Computed values

| Formula | Space group | Functional | Result |
|---|---|---|---|
| Mn$_2$Au$_8$Ga | C2/m, monoclinic | r²SCAN | mean atoms-in-molecules (AIM) charge on Mn 1.04 e; mean atoms-in-molecules (AIM) charge on Au -0.35 e; mean atoms-in-molecules (AIM) charge on Ga 0.70 e |
| ThRhGa | P-62m, hexagonal | r²SCAN | mean atoms-in-molecules (AIM) charge on Th 1.60 e; mean atoms-in-molecules (AIM) charge on Rh -1.42 e; mean atoms-in-molecules (AIM) charge on Ga -0.18 e |
| C$_{14}$H$_{12}$N$_2$S$_4$ | P2$_1$/c, monoclinic | r2SCAN+rVV10 | mean atoms-in-molecules (AIM) charge on C 0.04 e; mean atoms-in-molecules (AIM) charge on H 0.09 e; mean atoms-in-molecules (AIM) charge on N -1.28 e; mean atoms-in-molecules (AIM) charge on S 0.23 e |
| (NH$_4$)$_2$VOF$_4$ | Pna2$_1$, orthorhombic | r2SCAN+U+rVV10 | mean atoms-in-molecules (AIM) charge on N -1.17 e; mean atoms-in-molecules (AIM) charge on H 0.51 e; mean atoms-in-molecules (AIM) charge on V 2.25 e; mean atoms-in-molecules (AIM) charge on O -0.92 e; mean atoms-in-molecules (AIM) charge on F -0.76 e |